[LAK with a full core hole on r2SCAN geometries] low-density a-InGaZnO₄ model with ρ = 4.75 g·cm⁻³, O atom (neighbours Ga at 1.84 Å (which has 4 O), In at 2.10 Å (4 O), In at 2.15 Å (6 O); 2.65 Å from the defect) at an O vacancy (charge 0; the missing O was bonded to 1 In, 1 Ga and 2 Zn; nearest metals Zn at 2.1 Å, Ga at 2.2 Å, In at 2.3 Å, Zn at 2.4 Å and Zn at 3.0 Å), convolved with a 1 eV broadening function, energies calibrated on the observed peak of ZnO (remark: not checked against measurements; a learned potential made the glass): cross section at the 1st of 3 maxima in the O K-edge NEXAFS spectrum = 0.97 Mb, O K-edge XAS peak cross-section (peak 2 of 3) = 1.06 Mb, O K-edge XAS peak height (absolute cross section, 3rd of 3 peaks) = 0.53 Mb
[r2SCAN with half a core hole] amorphous In-Ga-Zn oxide (In:Ga:Zn = 1:3:6), mean spectrum of 8 random O atoms, defect-free, quenched sample 1, 1 eV broadening, energy scale calibrated to ZnO's measured peak (remark: not checked against measurements; a learned potential made the glass): cross section at the 1st of 2 maxima in the O K-edge NEXAFS spectrum = 0.92 Mb, O K-edge XAS peak cross-section (peak 2 of 2) = 1.05 Mb
[LAK with a full core hole on r2SCAN geometries] amorphous In-Ga-Zn oxide (In:Ga:Zn = 4:2:3), O atom (neighbours In at 2.08 Å (which has 5 O), In at 2.11 Å (6 O), In at 2.15 Å (5 O)), defect-free, quenched sample 2, 1 eV broadening, energy scale calibrated to ZnO's measured peak (remark: not checked against measurements; a learned potential made the glass): cross section at the 1st of 4 maxima in the O K-edge NEXAFS spectrum = 1.09 Mb, O K-edge XAS peak cross-section (peak 2 of 4) = 0.60 Mb, O K-edge XAS peak height (absolute cross section, 3rd of 4 peaks) = 0.65 Mb, O K-edge XAS intensity at the top of peak 4 of 4 (as a cross section) = 0.45 Mb
[r2SCAN with half a core hole] amorphous In-Ga-Zn oxide (In:Ga:Zn = 1:2:1), O atom (neighbours Ga at 1.86 Å (which has 4 O), Ga at 1.91 Å (4 O), In at 2.14 Å (5 O)), defect-free, quenched sample 4, 1 eV broadening, energy scale calibrated to ZnO's measured peak (remark: not checked against measurements; a learned potential made the glass): cross section at the 1st of 3 maxima in the O K-edge NEXAFS spectrum = 1.10 Mb, O K-edge XAS peak cross-section (peak 2 of 3) = 1.08 Mb, O K-edge XAS peak height (absolute cross section, 3rd of 3 peaks) = 0.49 Mb